Compound; Symmetry; measured; Theory; ΔEf [eV atom⁻¹]
Sb2 Zn1 Zr5; No. 140; -; DFT (r2SCAN); -0.7
Au3Al(NO2)4(NO3)16; P-1; -; HSE06+D3; -0.2
Ba15CuHf16O48; I4mm; -; r²SCAN0; -3.6
Fe3 Ge1 Ti2; No. 194; -; DFT (r2SCAN); -0.4
manganese titanate-I; -; formation enthalpy = -1355.6 kJ/mol (298 K); r²SCAN+U+rVV10; -2.8
B1 Ge1 Ta4; No. 124; -; r²SCAN+rVV10; -0.5
ordered HoGe₀.₅Si₀.₅; No. 38; -; DFT (r2SCAN); -0.9
BaCaTi2O6; Amm2; -; hybrid DFT (HSE06); -3.2